Simulation summary

According to HSE, a Ga$_{\mathrm{Al}}$ center in Al$_2$PtHf$_2$ (P4/mbm) (site fraction 1/16) has a D(E) averaged from about 0.4 eV below to about 0.4 eV above E$_F$ of 0.254 states/eV per atom.

According to GGA-PBEsol, β-CrRbCl$_3$ (100) (thickness t = 18.0 Å) (remark: not the ground state) has an ionisation energy of 3.25 eV.

At the r²SCAN level, a Bi$_{\mathrm{Fe}}$ center (4-fold site) in ferrosoferric oxide (I4$_1$/amd) (site fraction 1/12) shows a D(E) averaged from about 0.4 eV below to about 0.4 eV above E$_F$ of 0.477 states/eV per atom, a spin polarization near E$_F$ of -99.76 %, a net magnetic moment of the simulation cell (spin only) of 51 Bohr magnetons and a maximum local spin moment of 3.915 Bohr magnetons.

According to r2SCAN+D3(BJ), BiSbTe$_3$ (R3m) has a calculated band gap E$_g$ of 0.49 eV.

At the GGA-PBEsol level, a Si$_{\mathrm{Au}}$ center in In$_2$Au (Fm$\bar{3}$m) (site fraction 1/8) (remark: doubtful) shows a substitutional energy of 1.40 eV.

According to WC, Mg2Cu3Ga (P63/mmc) (remark: doubtful) has a D(E) averaged from about 0.4 eV below to about 0.4 eV above E$_F$ of 0.258 states/eV per atom.

According to HSE, a (100)-oriented slab of Sc$_3$SiN (~9 Å thick, indexed on the ordered crystal's axes) has a calculated band gap E$_g$ of 0.00 eV.

According to HSE, calcium fluorotitanate (C2/m) has a calculated band gap E$_g$ of 7.13 eV.

At the PBEsol+DMFT level, a neutral N interstitial in LaFe3Ge2 (P63/mmc) (36-atom cell) shows a largest long-lived d-shell local moment in the paramagnetic state of 2.523 Bohr magnetons and a largest instantaneous d-shell magnetic moment of 2.740 Bohr magnetons.

At the WC level, a neutral O$_{\mathrm{i}}$ center in Al$_3$PtTi$_2$ (Imma) (24-atom supercell) shows a D(E) averaged from about 0.4 eV below to about 0.4 eV above E$_F$ of 0.653 states/eV per atom.

According to HISS, AgBaSF (100) (P4/nmm) (thickness t = 8.4 Å) has a calculated band gap E$_g$ of 2.76 eV.

According to HSE, GaPd$_4$La (Cmmm) has a bulk modulus B of 126 GPa.

According to GGA-PBEsol, Pd$_2$CaSb (001) (Pnma) (thickness t = 9.1 Å) has a D(E) averaged from about 0.2 eV below to about 0.2 eV above E$_F$ of 0.456 states/eV per atom.

According to r²SCAN, a neutral V$_{\mathrm{Sn}}$ center in SnHfMg$_2$O$_6$ (R3) (40-atom supercell) has a mean radial displacement of the defect's first coordination shell (positive outward) of 0.220 angstrom and a maximum host-atom displacement of 0.290 angstrom.

According to r²SCAN, PtNi$_5$Fe$_4$V$_2$ (I4mm) (remark: doubtful: it includes the strain energy of another functional's geometry) has an alloy formation enthalpy from the P4/mmm parent compounds VFe$_2$Pt$_3$ and VFe$_2$Ni$_3$ of -8.820 meV atom⁻¹.

At the r2SCAN+SOC level, AlTiZrSc (100) (P4/nmm) (thickness t = 6.2 Å) shows a calculated band gap E$_g$ of 0.00 eV.